Simulation summary

HLE16 run on Rb4PdPtSe4 [C2/m] (remark: doubtful) finished: hole effective mass (harmonic mean over directions) = 1.842 mₑ
LDA run on Rb2NaLiS2 [P-4m2] (remark: doubtful: it includes the strain energy of another functional's geometry) finished: ΔHf = -1.2 eV per atom